Calculated properties

Formula  Symmetry  Case  Functional  Result
K6CdCl8  Fm-3m  -  GGA-PBE  D$_{calc}$ 2.100 g/cm3; nearest-neighbor distance averaged over all atoms 2.942 Å; unit-cell edge length a 12.59 Å; average nearest-neighbor distance at the 6-coordinate K site 3.167 Å
TaPt2S6  C2/m  on the lattice of TaPt2Se6  r2SCAN+D3(BJ)  electronic DOS in a window of about ±0.2 eV centered on the Fermi energy 0.498 states/eV per atom
ordered Mg$_{0.5}$Hg$_{0.5}$Se  P3m1  -  WC  lowest zone-centre optic mode frequency (negative when imaginary) 35.70 cm^-1
KAg$_2$AsO$_4$  I$\bar{4}$2m  +1.5% uniaxial strain along [110]  GGA-PBE  strain-induced change in total energy 0.386 meV per atom; uniaxial stress σ (positive in tension) 0.527 GPa